Calculated properties

crystal  symmetry  case  theory  calculated Eg [eV]
Hf₂Sn₃Se₁₀  C2/m  +1.5% biaxial strain in (001), no Poisson relaxation  HSE06+D3(BJ)  0.51
CoCuAuNi2  P4mm  +1.6% biaxial strain in the (001) plane  HISS  0.00
YCl₃  P6₃/m  -  evGW0@r2SCAN  6.77
Ir5Al7  P3m1  on the lattice of Ir5Co7  AM05  0.00